[PBEsol] Au3Ag2In (space group P2/m): energy of formation = -0.10 eV per atom